formula & space group & case & functional & remark & result \\
\hline
Ruddlesden-Popper Sr3Ti2O7 with 2 Sr replaced by La and 2 Ti replaced by Sc per 2 formula units & - & lowest arrangement found, stress-free, space group P-1, the ideal Ruddlesden-Popper cell's axes a ≤ b, single domain at 0 K and fixed strain & DFT (LDA) & the same calculation in r2SCAN+rVV10 missed its lab check & smallest principal component of the static permittivity tensor 26.9; second-largest eigenvalue of the total (electronic + ionic) dielectric tensor 30.9; largest principal component of the total (electronic + ionic) static dielectric tensor 40.3 \\
4H-SiC & - & substitutional N on the C site complexed with substitutional O on the C site, 4H structure, charge state +1, defect point group C1 & RPBE at r2SCAN's lattice & - & average distance between the defect O atom and 3 neighboring Si atoms 1.814 Å; average distance between the defect N atom and 3 neighboring Si atoms 1.825 Å \\
clean Mo(110) & - & N atom (bonded to H and 2 C, and to Mo of the surface) of intact adsorbed HNMe2, adsorbed at an areal density of 0.89/nm² & r2SCAN on r2SCAN+rVV10 geometries & - & Bader charge on N in the ground state -1.22 e; final-state Bader charge of N, including the core-hole charge -1.25 e; Bader electrons gained by the adsorbate upon core-hole creation (overestimates the charge transfer) 0.43 \\
the fcc Cu(001) / 3.5 O atoms per nm² / fcc Cu(001) junction & - & listed from the bottom up, close-packed rows parallel & r2SCAN + Landauer transport & this method missed its lab check on sharp joins of pure metals; an idealized interface & specific resistance 0.493 fΩ m²; mean reflection coefficient for electrons 35.4 %; area-normalized Landauer conductance 0.7182 ×10¹⁵ S/m² \\
LaF3(0001) facet & - & ligand transfer F* + BCl3 → Cl* + BFCl2, which hands Cl to a top La atom (originally bonded to 9 F), in-plane supercell area: 1.33 nm2 & r2SCAN+rVV10 & not checked against measurements & adsorption energy of the unreacted molecule (negative = exothermic) -1.32 eV; reaction energy from the separated reactants to the separated products -0.76 eV; reaction energy before product desorption, relative to the separated reactants -1.24 eV; E_des of the gaseous product 0.48 eV \\
neutral Ne atom interacting with a neutral Kr atom in vacuum & - & zero of energy at infinitely separated atoms, lowest electronic state obtained & scalar-relativistic PBE0 & the same calculation in r2SCAN missed its lab check on noble gases' repulsion below 80 eV & interatomic potential energy U(r) at r = 1.6 Å 8.874 eV; interatomic potential energy U(r) at r = 1.8 Å 4.447 eV; interatomic potential energy U(r) at r = 2 Å 2.162 eV; interatomic potential energy U(r) at r = 2.2 Å 1.026 eV; interatomic potential energy U(r) at r = 2.4 Å 0.474 eV; interatomic potential energy U(r) at r = 2.6 Å 0.212 eV \\
model native oxide of Mo: a-MoO3, 4.1 OH nm⁻² & - & reaction [C4H9O3P]H* + MoO2Cl2 → [C4H9O3P]MoO2Cl* + HCl at a full inhibitor layer of butylphosphonic acid (bound by BuPO3H2 + OH* → PC4H10O3* + H2O; 3.4 per nm²), 1.46 nm² periodic slab model & r2SCAN+rVV10 & not checked against measurements; a chelated product may be lower; one patch of a glass that a learned potential made & reaction energy from the separated reactants to the adsorbed products -0.32 eV; reaction energy from the separated reactants to the separated products -0.08 eV \\
OH-terminated amorphous TiO2 (4.1 OH nm⁻²) & - & reaction O-H* + Ti(NMe2)4 → O-Ti(NMe2)3* + HNMe2 (Ti(NMe2)4 = tetrakis(dimethylamido)titanium) at a full inhibitor layer of acetic acid (bound by AcOH + OH* → C2H3O2* + H2O; 4.1 per nm²), less one molecule per cell,, at a gas pressure of 10 Pa, in a 1.46 nm² simulation cell & transition-state theory on r2SCAN+rVV10 & not checked against measurements; from a constrained structure, not a true saddle; one patch of a glass that a learned potential made; with estimated vibrations & log10 of the net turnover frequency in s⁻¹ at 150 °C, neglecting competing reactions 0.1; log10 of the net turnover frequency in s⁻¹ at 250 °C, neglecting competing reactions -1.3; log10 of the net turnover frequency in s⁻¹ at 350 °C, neglecting competing reactions -2.3 \\
(010)-oriented freestanding β-Ga2O3 (C2/m) film 9 cation layers thick & - & indexed with a = 12.2 Å, b = 3.0 Å, c = 5.8 Å, no adsorbates & r2SCAN+rVV10 & not checked against measurements & average Bader charge per cation in cation layer 1 from each surface, both sides averaged 1.88 e; average Bader charge per cation in cation layer 2 from each surface, both sides averaged 1.92 e; average Bader charge per cation in cation layer 3 from each surface, both sides averaged 1.95 e; average Bader charge per cation in cation layer 4 from each surface, both sides averaged 1.95 e; average Bader charge per cation in cation layer 5 from each surface, both sides averaged 1.95 e \\
the aqueous cleavage of the Al-O bond of Al(OH)2(H2O)-OSi(OH)3 (a cluster model of a silicate of Al) by F⁻ & - & 3 further explicit waters, etchant at 1 mol/L, a path on which the metal first binds the new group & PBE0-D3(BJ)/SMD//B3LYP-D4 & this method missed its lab check; the change with temperature is unreliable; the metal has fewer neighbors than in many solids, so may react far more easily than its film; the metal may hold too few waters; ωB97M-V's barriers on metals are below measured ones; forms with a further bridge, which can be much lower, were left out & log10 of the per-bond transition state theory rate in s⁻¹ at 80 °C in 1 M etchant 2.9 \\
gas-phase dissociative ionization e⁻ + GeH2(NHMe2) → GeH(NHMe2) + H⁺ + 2 e⁻ & - & - & ωB97M-V//ωB97X-D3(BJ) & not checked against measurements & 0 K thermochemical threshold energy 16.49 eV \\
SrCd2Ge2 & I4/mmm & DFT-r2SCAN optimised crystal structure & PBEsol + Boltzmann transport with a constant mean free path & not checked against measurements & Δρ⊥/ρ0 (orbital, averaged over three axes, Bλ = 100 T·nm) 2.5 %; Δρ⊥/ρ0 (orbital, averaged over three axes, Bλ = 1000 T·nm) 64 %; longitudinal Lorentz-force magnetoresistance Δρ/ρ0 (three-axis mean, B × mean free path = 100 T nm) 1.3 %; longitudinal Lorentz-force magnetoresistance Δρ/ρ0 (three-axis mean, B × mean free path = 1000 T nm) 18 % \\
wurtzite-type CoO(0001) surface with a bridging OH coverage of 5.7 nm⁻² (model of the native oxide of Co) & - & reaction O-H* + Hf(NMe2)4 → O-Hf(NMe2)3* + HNMe2 (Hf(NMe2)4 = tetrakis(dimethylamido)hafnium) at a full inhibitor layer of acetylacetone (enol) (bound by Hacac + OH* → C5H7O2* + H2O; 2.8 per nm²), 1.40 nm² periodic slab model & HSE06-D3(BJ)//r2SCAN+rVV10 & not checked against measurements & reaction energy from the separated reactants to the adsorbed products 0.50 eV; reaction energy from the separated reactants to the separated products 0.63 eV \\
aqueous equilibrium [Ti(OH)4(H2O)2] + H3P2O7⁻ + H⁺ ⇌ [TiO(H2P2O7)(H2O)3] + 2 H2O & - & ligand, in any protonation state: pyrophosphate & PBE0-D3(BJ)/SMD//B3LYP-D4 with 12 explicit outer waters & not checked against measurements, and ωB97M-V/SMD's mean absolute error on binding constants is 1.8 log units; a species often fell apart among outer waters & log Keq at 25 °C 11.6 \\
amorphous Al2O3 with a surface OH density of 7.2 nm⁻² & - & C atom (bonded to H and 2 C; one of 5 alike) of intact adsorbed benzaldehyde, adsorbed at an areal density of 0.90/nm² & PBEsol ΔSCF on r2SCAN+rVV10 geometries & its lab check passed, but had no case like this; one small patch, and a learned potential made the glass; the surface is metastable, as it has a lower form; less sure, as electrons probably drifted into a level that the hole pulls down & C 1s XPS peak position on a binding-energy scale zeroed at the adsorbate-free surface's vacuum level and calibrated with one measured line 290.64 eV \\
gas-phase dissociative electron attachment e⁻ + Ta(tBu)Cl4 → TaCl4 + tBu⁻ & - & - & r2SCAN-D4//ωB97X-D3(BJ) & not checked against measurements & 0 K thermochemical threshold energy 1.96 eV \\
reaction TaBr5(g) + 9 SiH3Cl(g) → TaSi2(s) + 5/2 SiBr2(g) + 9/2 SiCl2(g) + 27/2 H2(g) & - & - & ωB97M(2) with measured sublimation enthalpies and rev-vdW-DF2's formation energy of the solid & the same calculation in ωB97M-V missed its lab check & 298 K reaction enthalpy 8.44 eV \\
gas-phase reaction InMe2Et → InMeEt + Me & - & - & CCSD(T)//PBE0-D3(BJ) & not checked against measurements & bond dissociation enthalpy (BDE) at 298 K 263.6 kJ/mol \\
C dangling bond with three Si back bonds near the interface of SiO2 on 4H-SiC{0001} polar faces & - & 0.8 Å into the 4H-SiC from interface 2, the C face, (000-1), of 4H-SiC against SiO2, total charge 0, reaction: C• + H2 → C-H + H & RPBE & one path at one site in one model; the H2 is bound to the site; the released atom ends up bonded, not free; the same calculation in HSE06 missed its lab check & ΔEFS vs. DB⁰ + H2(g) 0.61 eV; ΔE(∞), reactants and products each at infinite separation 0.52 eV \\
reaction Ir(CH2CHCHCH2)Cp(g) + 7/2 H2(g) → Ir(s) + 9/2 C2H4(g) & - & - & optB88-vdW//rev-vdW-DF2 & this method missed its lab check, putting depositions too far uphill & E_elec(products) − E_elec(reactants) -0.98 eV; free energy change of the reaction at 200 °C, 1 bar of each gas -1.22 eV; free energy change of the reaction at 300 °C, 1 bar of each gas -1.36 eV; free energy change of the reaction at 400 °C, 1 bar of each gas -1.49 eV \\
Nb & - & F_i diffusion, path: the lowest for long-range travel & RPBE & an unconfirmed saddle; the same calculation in PBEsol missed its lab check & lowest principal value of the elastic dipole difference, saddle point minus orientation-averaged ground state (positive = expansive) 0.3 eV; middle principal value of the elastic dipole difference between the transition state and the orientational average of the ground state, positive for expansion 2.7 eV; max. principal value of the migration dipole tensor, transition state minus orientational average of the ground state (> 0 for expansion) 2.7 eV \\
Al7BN8 & Cm & substitutional Cl on the N site, ordered alloy, lattice site 2a, coordination shell B ×1, Al ×3 at avg. 1.83 Å, μi = μi(pure element) & rev-vdW-DF2 with HSE06 band edges & a lower state may be missing; not checked against measurements & defect formation energy at mid-gap 2.78 eV; most stable charge state with the Fermi level at midgap 2 e \\
neutral Be atom interacting with a neutral V atom in vacuum & - & head-on impact, CM-frame energies, lowest electronic state obtained & scalar-relativistic Hartree-Fock & not checked against measurements & distance of closest approach at 3 eV 1.680 Å; distance of closest approach at 10 eV 1.254 Å; distance of closest approach at 30 eV 0.929 Å; distance of closest approach at 100 eV 0.680 Å; distance of closest approach at 300 eV 0.4631 Å; distance of closest approach at 1000 eV 0.2856 Å \\
the gas-phase ion-pair formation e⁻ + TaO2H → Ta(O)H⁺ + O⁻ + e⁻ & - & - & ωB97M-V//ωB97X-D3(BJ) & not checked against measurements; a ground state's spin is unsure & 0 K thermochemical threshold energy 13.41 eV \\
(101) face of alpha-cristobalite SiO2 carrying 4.9 hydroxyls per square nanometre as single silanols & - & surface O atom (bonded to Si, and to Si of the adsorbate; 0.4 Å below the adsorbate-free surface's top heavy atom) beside the adsorbed product of the step O-H* + SiPh(OMe)3 → O-SiPh(OMe)2* + MeOH, adsorbed at an areal density of 0.61/nm² & HSE06 ΔSCF on r2SCAN+rVV10 geometries & its lab check passed, but had no case like this; the product may have lower forms & O 1s XPS peak position on a binding-energy scale zeroed at the adsorbate-free surface's vacuum level and calibrated with one measured line 537.94 eV; O 1s binding energy shift relative to the substrate peak -0.01 eV \\
clean distorted cubic TaN(100) surface with an adsorbed Bi_4 cluster & - & most favorable stacked or standing-up configuration & DFT-PBEsol & a soft, vacancy-free slab, unlike the real crystal & minimum Bi–Bi distance within the cluster 3.00 Å; d_min to surface N 2.76 Å; overall charge state of the cluster from Bader charge analysis -0.49 e; cluster-projected net spin moment, Hirshfeld scheme 0.0 Bohr magnetons; E_adh (vs. isolated cluster at its as-adsorbed geometry, positive if bound) 5.10 eV \\
seventh transition state in the aqueous cleavage of the Si-N bond of Si(NH2)2F-N(SiH3)2 (a cluster model of silicon nitride) by water & - & 3 further explicit waters, in pure water, associative path; at this point: Si-N breaks & ωB97M-V/SMD//B3LYP-D4 & - & WBI of the Si–N bond to the leaving group 0.20; IAO net charge q(Si) of the central atom 1.81 e; leaving-nitrogen IAO charge -1.12 e \\
gaseous Ru(tfac)3 & - & tfac: trifluoroacetylacetonato & ωB97M-V//PBE0-D3(BJ) & - & ground-state spin multiplicity 2 \\
In-Zn-O in the amorphous phase (In:Zn at. ratio 2:1) & - & O atom (bonded to 4 In; 3.04 Å from the defect) (the lower in coupling of 2 such) at an O vacancy holding two H (charge +2; as one H on metal and a hydroxyl; the missing O was bonded to 4 In; nearest metals In at 2.1 Å, In at 2.2 Å, In at 2.7 Å, In at 3.1 Å and In at 3.5 Å) & LAK on r2SCAN geometries & such values missed their lab check; a learned potential made the glass & C_Q(¹⁷O) -2.30 MHz \\
amorphous InGaZnO4 (cooled at 3 K/ps) & - & O atom (bonded to 1 In, 1 Ga and 2 Zn; to 1 In, 1 Ga and 1 Zn without the defect; 3.80 Å from the defect) at interstitial H (charge +1; as a hydroxyl; nearest metals In at 2.6 Å, Zn at 2.6 Å, In at 2.6 Å, Ga at 2.7 Å and Zn at 2.9 Å) & DFT-r2SCAN & not checked against measurements; a learned potential made the glass; includes a lasting rearrangement of the glass; without the cell's charged background, about 0.2 eV higher per unit of positive charge; with the core hole its sign may differ & O 1s BE shift (initial state only) vs. mean O BE of the defect-free film 0.21 eV; O 1s binding energy shift in the initial-state approximation, relative to the same atom without the defect 0.22 eV \\
GaAl7N8 & Cm & interstitial Ti, an ordered alloy, with the pure elements as reservoirs & rev-vdW-DF2 with HSE06 band edges & a lower state may be missing; not checked against measurements & defect formation energy at mid-gap 5.73 eV; most stable charge state with the Fermi level at midgap 2 e \\
gaseous ScCl3(AsH3)⁺ & - & doublet, cation of: (arsine)trichloroscandium & ωB97X-D3(BJ) & - & ZPE 0.798 eV; lowest harmonic vibrational frequency 42 cm-1; largest harmonic wavenumber 2401 cm-1 \\